DFT results

SiHCl₃* dissociation into SiCl₃* and H* on the Si-terminated (112) surface of tetragonal WSi₂ with 6.4 preadsorbed Br atoms per nm², 1.24 nm² cell; optB88-vdW//rev-vdW-DF2 (remark: the same calculation in rev-vdW-DF2 missed its lab check on clean surfaces' barriers; the layer has a lower arrangement that the search missed; the barrier may be too high, as the path starts above the reactants' lowest state; the surface itself rearranges; the layer rearranges into a higher form than its reference, and a lower one may exist); energy of the transition state relative to the gas-phase reactant: 1.12 eV; energy of the transition state less that on the clean surface, both relative to the gas: 1.11 eV
dissociation step C2_ads → 2 C_ads on Ir(100); rev-vdW-DF2 (remark: this method missed its lab check); activation barrier from the adsorbed reactant: 1.16 eV
amorphous In-Ga oxide (In:Ga = 1:2), H on metal at an O vacancy holding one H (charge +1); r2SCAN meta-GGA (remark: such values missed their lab check, which had only other elements; a learned potential made the glass; some sites aren't minima in HSE06; some sites include a lasting rearrangement of the glass); size of the quadrupole coupling C_Q of ²H (mean over the 3 sites where it's bonded to 2 In and 1 Ga): 0.061 MHz; size of the quadrupole coupling C_Q of ²H (mean over the 7 sites where it's bonded to 1 In and 1 Ga): 0.069 MHz
monoclinic hafnium oxide, S_O-Ba_Hf associate, charge +2, on the O site with 3 Hf at 2.04 to 2.14 Å, atom: Ba with 9 O at 2.34 to 3.15 Å and 1 S at 3.14 Å, part of the defect; PBEsol ΔSCF on r2SCAN geometries (remark: such values missed their lab check, which had only other elements); core-level Ba 3d binding-energy shift (relative to Ba on Hf's site at charge -2): 2.52 eV
cubic La2O3 (space group Ia-3), Mg on La's site, on the 8a site with 6 O neighbours at a mean 2.45 Å, with the pure elements as reservoirs; r2SCAN with HSE06 band edges (remark: not checked against measurements); formation energy with Fermi level in mid gap: 4.36 eV; most stable charge with Fermi level in mid gap: -1 e
In-Ga-Zn oxide (amorphous, 1:1:4 metal atomic ratio), In atom (with a share of the trapped electrons; neighbours O at 2.18, 2.22, 2.37 and 2.41 Å; nearest metal Zn at 2.70 Å; 1.45 Å from the defect) at an O vacancy with one H 3.0 Å away (charge -1; as H on metal; the missing O was bonded to 1 In and 2 Zn; the metals nearest to the vacant site are In at 1.5 Å, Zn at 1.7 Å, Zn at 2.6 Å, Ga at 3.1 Å and Zn at 3.1 Å); r2SCAN meta-GGA (remark: not checked against measurements; a learned potential made the glass; metals trap two of the electrons, and in HSE06 such forms are almost never as stable as charge +1; without the cell's charged background, about 0.2 eV higher per unit of positive charge; with the core hole its sign may differ); initial-state In 1s binding-energy shift (relative to its element's mean in the defect-free film): 0.39 eV; initial-state In 1s binding-energy shift (relative to the same atom without the defect): 0.48 eV
amorphous InGaZnO4 (cooled at 3 K/ps), Ga atom (neighbours O at 1.80 and 1.85 Å; H at 1.68 Å; nearest metal Zn at 2.77 Å; 1.66 Å from the defect) with the most spin in its sphere at an O vacancy holding one H (charge 0; as H on metal; the missing O was bonded to 2 In and 1 Ga; nearest metals Ga at 1.7 Å, In at 2.0 Å, In at 2.4 Å, Ga at 3.3 Å and Zn at 3.4 Å); LAK on r2SCAN geometries (remark: a learned potential made the glass; it may ionize in a larger cell; this form is never the stable one in HSE06); net s spin on the atom (in its PAW sphere): 0.110 electrons; net p spin on the atom (in its PAW sphere): 0.109 electrons; net d spin on the atom (in its PAW sphere): 0.008 electrons
shorted FeCAP made of (001)-oriented Pca21 HfO₂ and (111)-oriented, nitrogen-terminated HfN electrodes, 8 cation planes thick, rock-salt HfN strained to fit the film, abrupt single-domain model, polarization counted from cubic fluorite; PBEsol on r2SCAN+rVV10 geometries (remark: the same calculation in r2SCAN+rVV10 missed its lab check; the electrode is strained by up to 5.8%; an electrode reconstructed; includes any change in the interface's bonding); change in the electron barrier on polarization switching (pointing away from the electrode minus toward it): -0.31 eV